strontium indium germanide (Sr2In7Ge) (space group P-4m2, No. 115), neutral V_In defect (site 3 of 5), 30-atom cell, chemical potentials of the pure elements
functional: SG4
remark: doubtful: it includes the strain energy of another functional's geometry
ΔEf: 0.14 eV

intermetallic FePd2Ni6(010) slab (space group C2/m, No. 12), 3.6 Å slab
functional: MACE-MPA-0 (machine-learned potential)
E_surf: 1.90 J m⁻²

Zn6SeTe5 (space group Cm), neutral Se-on-Te antisite (site 4 of 5), 36-atom cell
functional: HSE
calculated maximum gap around the Fermi energy: 1.803 eV
calculated occupied-unoccupied gap: 1.803 eV

delta-WN, F_N defect, x_F = 12.5%
functional: r²SCAN
a: 2.896 Å
cell length c: 2.910 Å
average nearest-neighbor distance at the 6-coordinate dopant site: 2.375 Å
change in cell volume per atom: 3.795 %

intermetallic CdBi2 (space group I4_122, No. 98), Ga_Cd defect, 1 out of 8
functional: SOGGA
average DOS within approximately ±0.4 eV of the Fermi level: 0.210 states/eV per atom

SbGaSe2Te, 2D sheet
functional: HSE
remark: doubtful
valence band maximum below the vacuum level: 5.88 eV

intermetallic Ta4W3Mo4 (space group C2/m, No. 12)
functional: EAM (force field)
K0: 247 GPa

intermetallic Sr2AuCu(100) slab (space group P2_1/m, No. 11), 11.5 Å slab
functional: r²SCAN
mean NN distance: 2.872 Å
slab thickness d between the centres of the outermost atoms: 9.232 Å
closest atom–atom distance: 2.607 Å